Simulation summary

When a neutral Li interstitial defect in trigonal ordered Cd0.5Hg0.5S0.5Se0.5 in P3m1 (supercell size: 36 atoms) is calculated with DFT-r2SCAN, the calculated largest E_g near the Fermi energy is 0.211 eV and the calculated energy gap between occupied and unoccupied states is 0.000 eV.